{"compound": "H₄SnZr", "space_group": "R3̄m", "method": "MACE-MPA-0 (machine-learned potential)", "formation energy [eV per atom]": -0.15}